Within r2SCAN, for the best-conducting or the mean polarisation, Ti5SiSb2 (I4/mcm) (remark: above a zero of ε1 at 1.79 eV that is too damped to count) is found to have a lowest plasmon resonance energy (max-conductivity or avg. polarization) of 18.86 eV.
Within Boltzmann equation in r2SCAN+U, langbeinite-type K2Ni2(SO4)3 (temperature: 300) is found to have a mean relative phonon linewidth at 300 K (r2SCAN+U) of 18.3 %.